Simulation summary

- rhombohedral Mo<sub>3</sub>Te<sub>5</sub>Se in R3, rhombohedral: rev-vdW-DF2 calculated bandgap 0.23 eV
- tetragonal Zn<sub>2</sub>PtAg in P4/mmm, tetragonal: r2SCAN meta-GGA formation energy per atom -0.32 eV per atom
- CsTl2I3 in P-3m1: HSE06 hybrid DFT mass per unit volume 5.168 g/cm^3, average distance from each atom to its closest neighbor 3.630 angstrom, a-axis length 5.186 angstrom, lattice constant c 12.72 angstrom, average distance from the Tl site to its 6 nearest neighbors 3.588 angstrom
- monoclinic CaGeBr<sub>4</sub> in C2/m, monoclinic, at the lattice parameters of CaGeCl<sub>4</sub>: vdW-DF2 (remark: without LO-TO splitting) top zone-centre optical mode 241 cm-1